tetragonal AgGaS2, nitrogen incorporated on the sulfur sublattice by r2SCAN with HSE06 band edges → emission linewidth at room temperature for electron capture by the 0 charge state 0.25 eV
NASICON-type BaO24P6Zr4(0001), outermost layer Zr, subsurface 3 O by r2SCAN → outward relaxation of surface Zr atoms relative to the slab center -1.65 Å
ordered Cd0.2Zn0.8Se [R3m, no. 160], lithium incorporated on the cadmium sublattice by r2SCAN with HSE06 band edges (remark: further charges may be stable) → number of unpaired electrons (q = 0) 1, number of unpaired electrons (q = -1) 0.00
N8TaTi7 [Fm-3m, no. 225], dilute solid solution of aluminum by r2SCAN (remark: it replaces Ta; with a chemical potential of -1.56 eV for the replaced atom) → dissolution energy from the elemental solute -1.61 eV
wurtzite GaN [P63mc], Sc on Ga's site next to interstitial Ga by r2SCAN (remark: Sc_Ga–Ga_i(+3) has rearranged away from the named sites) → metastable trap level Et − Ev (+3/+2) 2.02 eV
ordered Mg0.5Cd0.5O [R-3m, no. 166], manganese incorporated on the magnesium sublattice by HSE06 → trap level Et − Ev (+2/+1) 1.51 eV, trap depth Ec − Et (+2/+1) 1.42 eV, trap level Et − Ev (+1/0) 2.12 eV, trap depth Ec − Et (+1/0) 0.81 eV
TmZn(100) [Pm-3m, no. 221], outermost layer Tm, subsurface Zn and, on the other side, outermost layer Zn, subsurface Tm by r2SCAN → average surface energy 1.51 J/m2, average isotropic surface stress (positive = tensile) 1.1 N/m
β-MoSi2 [P6_222, no. 180], gallium incorporated on the silicon sublattice, at the defect's most favorable μ limit by r2SCAN with HSE06 band edges (remark: Its formation energy is below zero at every Fermi level, so either the crystal takes up this defect in bulk, or a competing phase that would limit it isn't listed) → defect formation energy with EF halfway between the VBM and CBM -0.46 eV
LaAlO3 [Imma], (110) surface, ending in half a plane of LaO3 over Al, from the bulk band edges by r2SCAN → EA 1.93 eV
Y0.892Sc0.108N [Fm-3m, no. 225], randomly substituted solid solution by r2SCAN → mean atomic volume 14.3 A^3/atom
ZrSiO4 [I41/amd], F on O's site next to a vacancy of Si by PBE0 (remark: F_O–v_Si can rearrange into a lower defect; the host may rearrange around v_Si(-1); v_Si can rearrange into a lower defect) → binding energy Eb for F_O• + V_Si′ ⇌ (F_O–V_Si)× (positive if bound) 2.45 eV
ordered CaPt2Ge1.5Si0.5(100) [P-4m2, no. 115], outermost layer CaPt2GeSi, subsurface CaPt2Ge2 by r2SCAN → WF 4.10 eV
Ba3P2S8(10-10) [P-3m1, no. 164], outermost layer half a layer of Ba, subsurface 2 S, from the bulk band edges by HSE06 → EA 2.60 eV
Hf0.111Sn0.889Se2 [P-3m1, no. 164], randomly substituted solid solution by HSE06 → calculated fundamental gap including spin–orbit effects 1.12 eV, calculated minimum direct band gap 1.67 eV, calculated band-gap bowing 1.72 eV
CdCsSe3Y [Cmcm, no. 63], cadmium on the cesium site by r2SCAN+rVV10 with HSE06 band edges → trap level Et − Ev (+1/-1) 1.54 eV, trap depth Ec − Et (+1/-1) 1.60 eV
BaCuScSeTe2 [Cmcm, no. 63] by r2SCAN+rVV10 with HSE06 band edges → p-type Fermi-level pinning energy relative to the valence band maximum -0.41 eV, depth of the n-type pinning level below EC 0.27 eV